Simulation summary

Q: What does r²SCAN give for chalcopyrite AgFeSe2 in I-42d?
A: The max. atomic moment is 3.45 Bohr magnetons and the spontaneous magnetization is 0.00 T.

Task: estimate the r2SCAN+rVV10 result for Ag₂FeGaS₄ in I-4, no. 82.
Answer: max. atomic moment 3.56 Bohr magnetons, spontaneous magnetization 0.00 T and min(E_non-FM) − EFM -58 meV per magnetic atom

Q: What does r2SCAN+rVV10 give for ThOF in F-43m, no. 216 (remark: the magnetic order is undecided)?
A: The max. atomic moment is 0.16 Bohr magnetons, the spontaneous magnetization is 0.17 T and the absolute spin polarisation at the Fermi level is 54 %.

Q: What does r²SCAN give for TiCrP in P-62m, no. 189?
A: The max. atomic moment is 0.46 Bohr magnetons, the spontaneous magnetization is 0.09 T, the absolute spin polarisation at the Fermi level is 59 % and the min(E_non-FM) − EFM is 5 meV per magnetic atom.